{"compound": "a single Cu adatom at a B step (with a triangular microfacet) of Cu(111)", "method": "r²SCAN+rVV10", "distance to the nearest Cu atom at the step's foot [Å]": 2.35, "atoms-in-molecules (Bader) charge at the step foot [e]": 0.01, "magnitude of the Hirshfeld-partitioned spin moment at the step foot [μ_B]": 0.00}